Task: estimate the MACE-MPA-0 (machine-learned potential) result for PdCo2 (P-3m1).
Answer: formation enthalpy 0.08 eV/atom